DFT results

## Hf3CSb [Cmcm]
r²SCAN results
Fermi-level density of states: 0.40 per eV per atom

## AuTe2Se [C2/m]
r2SCAN+rVV10 results
Fermi-level density of states: 0.50 per eV per atom

## Sc5Hf3 [Pmm2]
r²SCAN results
Fermi-level density of states: 0.89 per eV per atom

## Y4Ru2Zn [R-3m]
r²SCAN results
Fermi-level density of states: 0.63 per eV per atom

## La2Cu3Zn6 [P-62m]
r²SCAN results
Fermi-level density of states: 0.54 per eV per atom

## Y2Pd3GaSi4 [P-4m2]
r²SCAN results
Fermi-level density of states: 0.29 per eV per atom

## Ba11P10 [I4/mmm]
r2SCAN+rVV10 results
Fermi-level density of states: 0.35 per eV per atom

## Mg6AlO8 [Fm-3m]
r²SCAN results
Fermi-level density of states: 0.39 per eV per atom

## MnPd9Cu2 [P4/mmm]
r²SCAN results
Fermi-level density of states: 0.85 per eV per atom

## BaAuSnTe3 [P2_1/m]
r2SCAN+rVV10 results
Fermi-level density of states: 0.35 per eV per atom

## LaCuGaAl [R3m]
r²SCAN results
Fermi-level density of states: 0.54 per eV per atom

## TaV5C3 [C2/m]
r²SCAN results
Fermi-level density of states: 0.65 per eV per atom

## Ni2FeSe4 [C2/m]
r²SCAN results
Fermi-level density of states: 0.44 per eV per atom

## Ba6Ge2ON [Fm-3m]
r2SCAN+rVV10 results
Fermi-level density of states: 0.72 per eV per atom

## Y3Ir2Ge4 [C2/m]
r²SCAN results
Fermi-level density of states: 0.25 per eV per atom

## Y2Ti2Ge2C [I4/mmm]
r²SCAN results
Fermi-level density of states: 0.36 per eV per atom

## Ba2Sr3Al6 [P-6m2]
r²SCAN results
Fermi-level density of states: 0.65 per eV per atom

## Ac3SnN [Pm-3m]
r2SCAN+rVV10 results
Fermi-level density of states: 0.57 per eV per atom

## ScMg2Pt3 [P4/mmm]
r²SCAN results
Fermi-level density of states: 0.29 per eV per atom

## Mo2Co3Si [P63/mmc]
r²SCAN results
Fermi-level density of states: 1.00 per eV per atom

## Mn5B2P [I4/mcm]
r²SCAN results
Fermi-level density of states: 0.56 per eV per atom

## IrPtGe2 [Pmn2_1]
r²SCAN results
Fermi-level density of states: 0.14 per eV per atom

## Hf2TiPt9 [P4/mmm]
r²SCAN results
Fermi-level density of states: 0.12 per eV per atom

## LaPdAuSi2 [I-4m2]
r²SCAN results
Fermi-level density of states: 0.36 per eV per atom